Calculated properties

r²SCAN run on Sn5Ge3 (P-43m, No. 215), Al substituting for Ge, on 1 of 12 sublattice sites finished: density of states within about 0.4 eV of the Fermi level = 0.101 states/eV per atom
optB88-vdW run on NbWS2Se2 (Cm, No. 8), P substituting for S (next to 2 Nb and 1 W), on 1 of 12 sublattice sites finished: density of states within about 0.4 eV of the Fermi level = 0.457 states/eV per atom
revTPSS run on Si3GeSn2 (P3m1, No. 156), neutral antisite Si on the Ge sublattice, 24 atoms/cell finished: density of states within about 0.4 eV of the Fermi level = 0.091 states/eV per atom
optB88-vdW run on rhenium ditelluride (Pa-3, No. 205) (remark: doubtful) finished: density of states within about 0.4 eV of the Fermi level = 0.992 states/eV per atom
SCAN run on TiWO4 (Pc, No. 7) finished: density of states within about 0.4 eV of the Fermi level = 0.469 states/eV per atom
LDA run on Al3InN2P2 (R3m, No. 160) finished: density of states within about 0.4 eV of the Fermi level = 0.091 states/eV per atom, energy of mixing from Al2NP and In2NP in the R3m structure = 9.866 meV/atom
PW91 run on A15 niobium-tin (Pm-3n, No. 223) (remark: doubtful) finished: density of states within about 0.4 eV of the Fermi level = 1.116 states/eV per atom
PBEsol run on A15 Mo3Ge (Pm-3n), Ga substituting for Ge, 25% Ga finished: density of states within about 0.4 eV of the Fermi level = 0.496 states/eV per atom
PBEsol run on Ru2Si (Pnma, No. 62) finished: density of states within about 0.4 eV of the Fermi level = 0.777 states/eV per atom
GFN1-xTB (tight binding) run on Ge3C (P3m1, No. 156), neutral vacancy on the Ge sublattice (site 5 of 6), 32 atoms/cell finished: density of states within about 0.4 eV of the Fermi level = 0.216 states/eV per atom
PBEsol run on Ru2Fe2PdNi3 (P4mm, No. 99) finished: density of states within about 0.4 eV of the Fermi level = 1.243 states/eV per atom, spin polarisation near the Fermi level = -21.12 %, largest spin moment on one atom = 2.876 μB
PBE+D3 run on InAlPSb (R3m), Sn substituting for P, 1 in 7 finished: density of states within about 0.4 eV of the Fermi level = 0.130 states/eV per atom
r²SCAN run on LaCuPt4 (Cmmm, No. 65) finished: density of states within about 0.4 eV of the Fermi level = 0.561 states/eV per atom, energy of mixing from LaCu5 and LaPt5 in the P6/mmm structure = -87.64 meV/atom
PBE run on Si3C (P-4m2, No. 115), Al substituting for Si (next to 4 Si), 16.7% Al substitution finished: density of states within about 0.4 eV of the Fermi level = 0.280 states/eV per atom
PBEsol run on Hf3WAl2C2 (P3m1), Si substituting for C (next to 3 Hf and 3 W), 12.5% Si finished: density of states within about 0.4 eV of the Fermi level = 0.337 states/eV per atom
rev-vdW-DF2 run on PtNiGe2 (Pmn2_1, No. 31) finished: density of states within about 0.4 eV of the Fermi level = 0.343 states/eV per atom
PBE run on TaWS2Se2 (P3m1, No. 156) finished: density of states within about 0.4 eV of the Fermi level = 0.350 states/eV per atom
LDA run on Ti2WMoTe8 (P3m1, No. 156), P substituting for Te (site 1 of 8), on 1 of 24 sublattice sites finished: density of states within about 0.4 eV of the Fermi level = 0.417 states/eV per atom
PBE run on TaSi5C6 (P3m1, No. 156), Ga substituting for Si (site 4 of 5), on 1 of 20 sublattice sites finished: density of states within about 0.4 eV of the Fermi level = 0.178 states/eV per atom
PBEsol run on Re3MoO12 (P4/mmm, No. 123), neutral vacancy on the O sublattice (site 4 of 4), 32 atoms/cell finished: density of states within about 0.4 eV of the Fermi level = 0.269 states/eV per atom
WC run on Ni7Pt (Fm-3m, No. 225), Au substituting for Ni (next to 12 Ni), 14.3% Au substitution finished: density of states within about 0.4 eV of the Fermi level = 1.524 states/eV per atom, spin polarisation near the Fermi level = -59.30 %, net spin moment of the cell = 3.943 μB, largest spin moment on one atom = 0.639 μB
r²SCAN run on NbRuAl2 (I-4m2, No. 119) finished: density of states within about 0.4 eV of the Fermi level = 0.477 states/eV per atom
r²SCAN run on half-Heusler NiMnSb finished: density of states within about 0.4 eV of the Fermi level = 0.265 states/eV per atom, largest spin moment on one atom = 3.887 μB; vs lab value: ordered moment = 3.85 μB (half-Heusler, for Mn, spin moment only, XMCD sum rules)
PBEsol run on Co3Ag (Pm-3m, No. 221) finished: density of states within about 0.4 eV of the Fermi level = 1.185 states/eV per atom, spin polarisation near the Fermi level = -75.98 %, largest spin moment on one atom = 1.723 μB, energy of mixing from Ag and Co in the Fm-3m structure = 347.8 meV/atom